With OFR2, we obtain for a neutral Ti interstitial in CaPbTi2O6 (Amm2) (40-atom cell, from the pure elements) (remark: doubtful: it includes the strain energy of another functional's geometry) an E_f of 2.33 eV.
With PET-OMat-S (machine-learned potential), we obtain for PtCd4 (I4/m) an E_f of -0.15 eV per atom.
Calculations on the (0001) facet of La2Pd6P (R-3m) (22.6 Å thick) with OFR2 yield an electronic density of states near the Fermi level (within about 0.2 eV) of 0.512 states/eV per atom.
Calculations on Ag substituting for Co in L12 TaCo3 (Pm-3m) (1 in 24) with DFT (LDA) (remark: doubtful: it includes the strain energy of another functional's geometry) yield a substitutional energy of 1.81 eV.
Calculations on the (11-20) surface of Pb4SnSSe4 (R3m) (8.5 Å film) with rev-vdW-DF2 (remark: doubtful: it includes the strain energy of another functional's geometry) yield a surface formation energy of 0.45 J/m².
Calculations on a (100)-cut slab of CaRuP (≈12-Å-thick layer with the outermost Ca substituted by Sr, indices in the ordered crystal's lattice basis) with DFT-PBEsol yield a vacuum work function of 2.83 eV.
With vdW-DF2, we obtain for SrCaCu2Cl8 (I422) an electronic density of states near the Fermi level (within about 0.4 eV) of 0.204 states/eV per atom, a DOS spin polarization near EF of -0.15 % and a maximum local spin moment of 0.477 Bohr magnetons.
With DFT-r2SCAN, we obtain for In substituting for Si in Ag2FeSiS4 (Pc) (1 in 4) a lattice constant a of 6.481 Å, a cell length b of 6.651 Å, a c of 10.20 Å, a mean dopant-site bond length (CN = 4) of 2.455 Å and a per-atom volume change ΔV/V0 of 2.449 %.
With r2SCAN+SOC, we obtain for the (100) facet of BaPt2Zn2 (I4/mmm) (4.3 Å thick) a vacuum work function of 3.38 eV.
Calculations on Cr2CoB2 (P4/mbm) with SevenNet-l3i5 (machine-learned potential) yield an E_f of -0.43 eV per atom.
Calculations on BeZn4S5 (I-4m2) with HISS yield a calculated width of the largest electronic gap close to EF of 4.312 eV and a calculated occupied-unoccupied gap of 4.312 eV.
Calculations on HfZr2PdNiCuAl3 (Pm) with HISS+SOC yield a calculated Eg of 0.00 eV.